DFT results

[LAK on r2SCAN geometries] reduced-density amorphous InGaZnO4 (ρ = 5.53 g cm⁻³), In atom (bonded to 6 O; 2.90 Å from the defect) at an O vacancy holding two H (charge +2; as one H on metal and a hydroxyl; the missing O was bonded to 2 In, 1 Ga and 1 Zn; nearest metals Ga at 1.7 Å, Zn at 2.0 Å, In at 2.6 Å, In at 2.9 Å and Ga at 3.1 Å) (remark: such values missed their lab check, which had only other elements; a learned potential made the glass): ¹¹⁵In nuclear quadrupole coupling constant (C_Q) = -198 MHz
[r2SCAN meta-GGA] In-Ga-Zn oxide (amorphous, 4:1:1 metal atomic ratio), In atom (bonded to 4 O at 1.99 to 2.06 Å), quenched, defect-free, sample ID 2 (remark: such values missed their lab check, which had only other elements; a learned potential made the glass): ¹¹⁵In nuclear quadrupole coupling constant (C_Q) = -129 MHz, EFG asymmetry parameter η = 0.81
[r2SCAN meta-GGA] amorphous In-Zn oxide (In:Zn = 5:1), In atom (bonded to 5 O and 1 H; to 5 O without the defect; 2.02 Å from the defect) at interstitial H (charge -1; as H on metal; nearest metals In at 2.0 Å, In at 2.0 Å, In at 2.7 Å, In at 3.1 Å and In at 3.2 Å) (remark: such values missed their lab check, which had only other elements; a learned potential made the glass; usually not the lowest form at this charge; includes a lasting rearrangement of the glass): ¹¹⁵In nuclear quadrupole coupling constant (C_Q) = 90 MHz, EFG asymmetry parameter η = 0.70
[LAK on r2SCAN geometries] In-Ga-Zn oxide (amorphous, 2:1:1 metal atomic ratio), In atom (neighbours O at 2.08, 2.12, 2.18, 2.30, 2.31 and 2.36 Å; nearest metal Ga at 3.01 Å; 2.6 Å from the defect) at interstitial H (charge +1; as a hydroxyl; nearest metals In at 2.6 Å, In at 2.8 Å, Ga at 2.8 Å, In at 2.9 Å and Ga at 3.1 Å) (remark: such values missed their lab check, which had only other elements; a learned potential made the glass): ¹¹⁵In nuclear quadrupole coupling constant (C_Q) = 163 MHz, EFG asymmetry parameter η = 0.40
[HSE06 on r2SCAN geometries] In-Ga-Zn oxide (amorphous, 2:1:2 metal atomic ratio), In atom (bonded to 4 O and 1 H; to 4 O without the defect; 2.05 Å from the defect) at interstitial H (charge -1; as H on metal; nearest metals Zn at 1.6 Å, In at 2.0 Å, Zn at 2.8 Å, Zn at 3.5 Å and Zn at 3.6 Å) (remark: such values missed their lab check, which had only other elements; a learned potential made the glass; usually not the lowest form at this charge): ¹¹⁵In nuclear quadrupole coupling constant (C_Q) = 279 MHz
[r2SCAN meta-GGA] In2O3 with an amorphous structure, In atom (bonded to 5 O; 3.90 Å from the defect) at interstitial H (charge -1; as a hydroxyl; nearest metals In at 2.7 Å, In at 2.8 Å, In at 2.9 Å, In at 3.0 Å and In at 3.1 Å) (remark: such values missed their lab check, which had only other elements; a learned potential made the glass; it may ionize in a larger cell; metals trap two of the electrons, and in HSE06 such forms are almost never as stable as charge +1): ¹¹⁵In nuclear quadrupole coupling constant (C_Q) = -195 MHz, EFG asymmetry parameter η = 0.18
[r2SCAN meta-GGA] In-Ga-Zn oxide (amorphous, 3:1:1 metal atomic ratio), In atom (bonded to 6 O; 3.71 Å from the defect) at an O vacancy (charge 0; the missing O was bonded to 2 In, 1 Ga and 1 Zn; nearest metals In at 1.4 Å, Ga at 1.7 Å, Zn at 2.5 Å, In at 2.5 Å and In at 3.7 Å) (remark: such values missed their lab check, which had only other elements; a learned potential made the glass): ¹¹⁵In nuclear quadrupole coupling constant (C_Q) = -211 MHz, EFG asymmetry parameter η = 0.58
[LAK on r2SCAN geometries] In-Ga-Zn oxide (amorphous, 4:2:3 metal atomic ratio), In atom (bonded to 6 O at 2.03 to 2.53 Å), quenched, defect-free, sample ID 4 (remark: such values missed their lab check, which had only other elements; a learned potential made the glass): ¹¹⁵In nuclear quadrupole coupling constant (C_Q) = -306 MHz
[r2SCAN with semicore states] In-Ga-Zn oxide (amorphous, 10:1:1 metal atomic ratio), In atom (bonded to 5 O at 2.06 to 2.24 Å), quenched, defect-free, sample ID 3 (remark: such values missed their lab check, which had only other elements; a learned potential made the glass): ¹¹⁵In nuclear quadrupole coupling constant (C_Q) = -266 MHz
[LAK on r2SCAN geometries] amorphous In-Ga oxide (In:Ga = 3:1), In atom (bonded to 6 O; 3.26 Å from the defect) at an O vacancy holding two H (charge +2; as one H on metal and a hydroxyl; the missing O was bonded to 2 In and 2 Ga; nearest metals Ga at 2.0 Å, In at 2.2 Å, Ga at 2.2 Å, In at 2.7 Å and Ga at 3.4 Å) (remark: such values missed their lab check, which had only other elements; a learned potential made the glass; the sign means little, as η is near 1): ¹¹⁵In nuclear quadrupole coupling constant (C_Q) = -108 MHz
[LAK on r2SCAN geometries] a-InGaO (In:Ga = 2:1), In atom (neighbours O at 2.05, 2.08, 2.15, 2.17 and 2.25 Å; nearest metal Ga at 3.01 Å; 2.56 Å from the defect) at interstitial H (charge +1; as a hydroxyl; nearest metals In at 2.5 Å, In at 2.6 Å, Ga at 2.6 Å, In at 2.6 Å and In at 2.7 Å) (remark: such values missed their lab check, which had only other elements; a learned potential made the glass): ¹¹⁵In nuclear quadrupole coupling constant (C_Q) = 356 MHz, EFG asymmetry parameter η = 0.38
[LAK on r2SCAN geometries] In-Ga-Zn oxide (amorphous, 3:1:2 metal atomic ratio), In atom (bonded to 5 O; 3.98 Å from the defect) at interstitial H (charge -1; as H on metal; nearest metals Zn at 1.8 Å, In at 1.9 Å, Zn at 2.5 Å, In at 2.7 Å and Ga at 3.3 Å) (remark: such values missed their lab check, which had only other elements; a learned potential made the glass; usually not the lowest form at this charge; includes a lasting rearrangement of the glass): ¹¹⁵In nuclear quadrupole coupling constant (C_Q) = 179 MHz